Computed values

Formula; Case; Method; Remark; O 1s chemical shift in binding energy, referenced to the average of all O sites in the defect-free film [eV]
low-density a-InGaZnO₄ model with ρ = 4.75 g·cm⁻³; "O atom (of a hydroxyl; neighbours Ga at 1.85 Å (which has 4 O), Zn at 1.93 Å (4 O); H at 1.014 Å; 1.01 Å from the defect) at interstitial H (charge -1; as a hydroxyl; nearest metals Ga at 2.3 Å, Zn at 2.5 Å, Ga at 2.7 Å, Ga at 2.8 Å and Zn at 3.0 Å)"; HSE06 ΔSCF on r²SCAN geometries; "a learned potential made the glass; it may ionize in a larger cell; metals trap two of the electrons, and in HSE06 such forms are almost never as stable as charge +1; includes a lasting rearrangement of the glass; without the cell's charged background, about 0.2 eV higher per unit of positive charge"; 1.00